## α-cristobalite SiO2(101) with 4.9 single silanols per nm², band of the Si-O stretch of OH bonded to Si (one mode per cell) at the reacting site after the step O-H* + RuCp2 → O-Ru(C5H5)* + CpH, 1.6 nm² cell
r2SCAN+rVV10 results
remark: the product may have lower forms
d_avg of the bonds involved in the stretching mode: 1.627 Å
k∥ (Cartesian, interatomic, along the bond): 26.4 eV/Å²